| Formula | Space group | Theory | Energy of formation [eV/atom] |
|---|---|---|---|
| orthorhombic Ca$_6$Cu$_2$Ag | Immm, orthorhombic | DFT (r2SCAN) | -0.09 |